Simulation summary

1. intermetallic Ag₂Cu₃NiSn₂ (Amm2, no. 38), bismuth incorporated on the tin sublattice (site 1 of 2), 12.5% Bi: PBEsol electronic density of states near the Fermi level (within about 0.4 eV) 0.372 states/eV per atom
2. K2PtCl6-type rubidium hexachlorozirconate: LDA (remark: doubtful: it includes the strain energy of another functional's geometry) formation enthalpy -2.15 eV atom⁻¹
3. orthorhombic cadmium stannate(010) slab, 5.0 Å film: PBEsol calculated lowest direct bandgap 0.921 eV
4. CoNiGeSi(010) slab (Pmn2₁, no. 31), 10.7 Å film: PBEsol (remark: doubtful: it includes the strain energy of another functional's geometry) E_surf 2.40 J/m²
5. HfSiC2, (11-20) film, about 10 Å thick (on the ordered crystal's own axes), with Ti for the outermost Hf: r²SCAN ionization energy 4.16 eV
6. SnC₃O₈ (C2, no. 5), aluminum incorporated on the carbon sublattice (site 2 of 2), 1 in 6: PBE0 calculated maximum bandgap in the neighbourhood of the Fermi energy 3.559 eV, calculated ε(lowest unoccupied) − ε(highest occupied) 1.363 eV, net μ_spin per cell 1 μB, largest atomic spin magnetic moment 0.307 μB
7. Hf3CN2 (P-3m1), Zr substituting for Hf (next to 6 N), under +0.8% of biaxial strain in the (0001) plane ({111} on the underlying cubic axes), 16.7% Zr: r²SCAN electronic density of states near the Fermi level (within about 0.4 eV) 0.261 states/eV per atom
8. TaNbO5 (Pmc21): PBE a-axis lattice constant 3.600 Å, unit-cell parameter b 5.758 Å, lattice parameter c 12.04 Å
9. TiSiO4 (I41md), (110) surface, 8.8 Å film: revPBE electron affinity 5.20 eV
10. intermetallic TaNbRu₂ (P4/mmm, no. 123): r²SCAN formation enthalpy -0.33 eV atom⁻¹
11. InGaTe2 (R-3m), Mg substituting for In, 1 in 7: r²SCAN a-axis lattice constant 4.295 Å, lattice parameter c 20.75 Å, avg. dopant–NN distance (6 neighbors) 2.984 Å, per-atom volume change ΔV/V_0 -0.789 %
12. Cr (Im-3m), (001) surface, 4.2 Å film: vdW-DF2 (remark: doubtful) electron work function 3.62 eV [measured: Cr (α, bcc, Im-3m): work function = 4.5 eV]
13. CdZnTe2 (P3m1), (11-20) surface, 6.8 Å film: PBE mean nearest-neighbor separation 2.673 Å, film thickness t from the outermost nuclear positions 5.002 Å, shortest interatomic distance 2.601 Å
14. titanium niobium silicide (TiNbSi₄) (Amm2, no. 38), neutral titanium-on-silicon antisite (site 3 of 4), 30-atom cell: PBE mean outward displacement of first-shell atoms from the defect site 0.051 Å, maximum atomic displacement in the host lattice 0.134 Å
15. diiron arsenide (Fe₂As) (P4/nmm, no. 129): LDA electronic density of states near the Fermi level (within about 0.2 eV) 1.094 states/eV per atom, spin polarisation near the Fermi level -53.78 %, largest atomic spin magnetic moment 1.994 μB [measured: ordered moment = 2.05 μB (Cu2Sb type, for Fe, site M(II))]
16. Sb₄PTe₅, 2D sheet, far pair: PBE (remark: doubtful) pair interaction energy (negative = attractive) -0.081 eV
17. tin silicide (SnSi₅) (P2/m, no. 10): PBEsol average nearest-neighbor distance around Sn (CN = 4) 2.590 Å
18. strontium zirconium arsenide (SrZrAs₂) (R-3m, no. 166), neutral zirconium monovacancy, 28-atom cell: PBE+rVV10L electronic density of states near the Fermi level (within about 0.4 eV) 0.416 states/eV per atom
19. Pb₄SeSTe₂ (P4/mmm, no. 123): HSE06 calculated electronic band gap 0.51 eV
20. milotaite (PdSbSe), neutral selenium monovacancy, 24-atom cell: PBEsol mean outward displacement of first-shell atoms from the defect site -0.110 Å, maximum atomic displacement in the host lattice 0.508 Å
21. tin silicide (Sn₇Si) (P-43m, no. 215): PBE electronic density of states near the Fermi level (within about 0.4 eV) 0.077 states/eV per atom
22. disilicon carbide (Si₂C) (Pm, no. 6): PBEsol mean nearest-neighbour distance of C 1.561 Å
23. Sb₄Se₃Te₃ (P1, no. 1): PBE+D3(BJ) a-axis lattice constant 4.148 Å, unit-cell parameter b 7.163 Å, lattice parameter c 10.08 Å, mass density 6.320 g cm⁻³, mean nearest-neighbor separation 2.879 Å, average nearest-neighbor distance around Se (CN = 3) 2.820 Å
24. In₄Te₅S, 2D sheet: PBE mean nearest-neighbor separation 2.861 Å, separation of the outermost nuclei along the surface normal 6.930 Å, a-axis lattice constant 4.061 Å, unit-cell parameter b 7.563 Å, average nearest-neighbor distance around S (CN = 3) 2.805 Å, average nearest-neighbor distance around Te (CN = 3) 2.934 Å
25. PbSn3O4 (Amm2), sheet, 1 layer: HSE06@PBE calculated lowest direct bandgap 3.592 eV
26. Zn₄S₂SeTe(010) slab (Cm, no. 8), 6.1 Å film: LDA electron affinity 3.82 eV
27. Si₃CGe₂(11-20) slab (P3m1, no. 156), 3.6 Å film: PET-MAD-S 1.6 (machine-learned potential) E_surf 0.64 J/m²
28. GeSi₅N₈ (Pm, no. 6): LDA calculated maximum bandgap in the neighbourhood of the Fermi energy 3.880 eV, calculated ε(lowest unoccupied) − ε(highest occupied) 3.880 eV
29. barium gallium nitride (Ba₃GaN₃) (P6₃/m, no. 176), (0001) face, 14.2 Å film: LAK calculated lowest direct bandgap 0.879 eV
30. intermetallic Be₅Sc (P6/mmm, no. 191), neutral interstitial nitrogen atom, 36-atom cell, Sc-rich: LDA formation enthalpy -1.02 eV
31. Li (Fm-3m), (001) surface, 10.8 Å film: SCAN electronic density of states near the Fermi level (within about 0.2 eV) 0.465 states/eV per atom
32. Cd₄Zn₂S₃Se₃ (P3m1, no. 156), phosphorus incorporated on the sulfur sublattice (site 2 of 3), 1 in 9: PBEsol substitution energy E_sub 2.27 eV